DFT results

compound & system & functional & remark & result \\
\hline
low-temperature quartz SiO$_2$(0001) with 9.7 F per nm² & etch step (*O)2SiF2 + CF3(g) → (*O)SiF2(CF3) + *O• (CF3• breaking the Si-O back bond, from the Si side), surface area of 1.44 nm² per cell & HSE06-D3(BJ)//r2SCAN+rVV10 & this method missed its lab check on barriers; semilocal DFT tends to lower or remove radicals' barriers & intrinsic barrier from the adsorbed state 2.91 eV; transition-state energy relative to the separated reactants 2.80 eV; activation barrier in the reverse direction 0.17 eV; overall barrier (largest rise from any state to a later one) 2.91 eV \\
hydroxylated (001) surface of monoclinic HfO$_2$ with 7.6 bridging OH groups per nm² & Ta atom (in C8H24N4Ta; bonded to 4 N, and to 3 O of the surface) of the adsorbed product of the step O-H* + Ta(NMe2)5 → O-Ta(NMe2)4* + HNMe2, adsorption density 0.95 nm⁻² & r2SCAN+rVV10 & the product may have lower forms & smallest bond length d(Ta–N) 2.03 angstrom; largest bond length d(Ta–N) 2.36 angstrom; shortest adsorbate–surface Ta–O distance 2.05 angstrom; longest Ta–O(surf) bond length 2.37 angstrom; Δz above the uppermost heavy atom of the adsorbate-free surface 1.2 angstrom \\